First-principles data

* V2Rh (Fd-3m, #227), lattice fixed to that of Fe2Rh: DFT-HSE06 lowest optical phonon at the zone centre (negative if imaginary) 126.1 cm⁻¹
* Cu2Si (Cmcm, #63): DFT-PBEsol lowest optical phonon at the zone centre (negative if imaginary) 47.45 cm⁻¹, electron-phonon coupling constant λ 0.249, electrons' mean free path at 300 K 17.76 nm
* Zn5Pb (R32), on the lattice of Ni5Pb: DFT-PBEsol lowest optical phonon at the zone centre (negative if imaginary) -31.07 cm⁻¹
* La2GaZn2Ge (P-6m2): DFT-PBEsol lowest optical phonon at the zone centre (negative if imaginary) -48.71 cm⁻¹